{"compound": "V_O defect in amorphous In-Ga oxide, In/Ga = 1/5", "system": "simulation cell of 180 atoms, sample ID 7", "method": "r²SCAN + transition-state theory", "remark": "a learned potential made the glass; not checked against measurements", "activation energy of the defect's diffusivity (charge +2, 100 to 400 °C) [eV]": 1.36, "log10 of the diffusivity's Arrhenius prefactor in cm²/s (charge +2, 100 to 400 °C)": -2.7}